DFT results

[DFT-HSE06] V_Si near the interface of SiO₂ on the polar faces of 4H-SiC, Si-face (0001) 4H-SiC under study at interface 1 with SiO₂, defect depth 3.2 Å in the 4H-SiC (remark: one site in one model; a metastable level; the defect moves or rebonds away from this site; this method missed its lab check): transition level above valence band of 4H-SiC (+1/0) = 2.29 eV, transition level above valence band of 4H-SiC (0/-1) = 1.45 eV